formula; space group; functional; result
Au₅In₂; No. 12; r²SCAN; "Au 5d partial density of states at the Fermi level per eV per Au atom 0.082; In 5s partial density of states at the Fermi level per eV per In atom 0.13; In 5p partial density of states at the Fermi level per eV per In atom 0.36"
Co₂Fe₂Pt₃; No. 65; r²SCAN; "Fe 3d partial density of states at the Fermi level per eV per Fe atom 0.54; Co 3d partial density of states at the Fermi level per eV per Co atom 0.45; Pt 5d partial density of states at the Fermi level per eV per Pt atom 0.19"
AgZn₃Zr₁₂; No. 123; r²SCAN; "Zr 4d partial density of states at the Fermi level per eV per Zr atom 0.90; Ag 4d partial density of states at the Fermi level per eV per Ag atom 0.088; Zn 3d partial density of states at the Fermi level per eV per Zn atom 0.013"
Ge₆Ir₆La; No. 191; r²SCAN; "La 5d partial density of states at the Fermi level per eV per La atom 0.36; La 4f partial density of states at the Fermi level per eV per La atom 0.034; Ir 5d partial density of states at the Fermi level per eV per Ir atom 0.24; Ge 4s partial density of states at the Fermi level per eV per Ge atom 0.035; Ge 4p partial density of states at the Fermi level per eV per Ge atom 0.14"